Simulation summary

| Formula | Functional | Remark | Result |
|---|---|---|---|
| SnO$_{2}$ (110) [P4$_{2}$/mnm] covered by MoB$_{2}$ (01-12) [R-3m] | r2SCAN+rVV10 | this method failed a lab check: work of separation | interface separation energy 2.03 J m⁻² |
| Re (0001) on top of Sn-terminated Zr$_{2}$SnC (0001) (211 MAX structure) | r2SCAN+rVV10 | - | work of interfacial separation per unit area 3.50 J m⁻²; work of adhesion (limited to the metal's work of cohesion) 3.50 J m⁻²; contact angle (CA) 84.8 °; interfacial distance 2.36 Å |
| RbLaO$_{2}$ (0001) [R-3m] covered by BaTe (100) [Fm-3m] | r2SCAN+rVV10 | - | interface separation energy 0.149 J m⁻²; shortest interatomic distance across the interface 3.74 Å; interface dipole Δ 0.761 eV |
| Sb$_{2}$Te$_{3}$ (0001) [R-3m] covered by CuAu$_{3}$ (111) [Pm-3m] | r2SCAN+rVV10 | this method failed a lab check: work of separation | interface separation energy 0.828 J m⁻² |
| W(110) on TaN-ended Ta2N(11−21) (ε-Fe2N structure) | r2SCAN+rVV10 | - | work of interfacial separation per unit area 4.86 J m⁻²; work of adhesion (limited to the metal's work of cohesion) 4.86 J m⁻²; contact angle (CA) 75.9 °; interfacial distance 2.28 Å |
| MgCl$_{2}$ (0001) [P-3m1] covered by Pt$_{6}$Si$_{5}$ (001) [P2$_{1}$/m] | r2SCAN+rVV10 | this method failed a lab check: work of separation | interface separation energy 0.302 J m⁻² |
| Fm-3m ScS(100) on P213 PtAl(100) | r2SCAN+rVV10 | - | interface separation energy 1.50 J m⁻²; shortest interatomic distance across the interface 2.56 Å; contact potential difference Φ(ScS) − Φ(PtAl) -1.73 eV |
| Cmcm Hf3AlN(001) on P63mc GaN(0001)A, fit 3 | r2SCAN+rVV10 | this method failed a lab check: work of separation | interface separation energy 3.89 J m⁻² |